Simulation summary

rhombohedral Zr2CO [R-3m] by r²SCAN -> ΔEf -2.0 eV atom⁻¹
triclinic Hg3SnF6 [P-1] by r2SCAN+rVV10 -> ΔEf -1.9 eV atom⁻¹
orthorhombic RhSbTe [Pca21] by r²SCAN -> ΔEf -0.6 eV atom⁻¹
Zr2GeAsTe2 [P-4m2] by r2SCAN+rVV10 -> ΔEf -1.0 eV atom⁻¹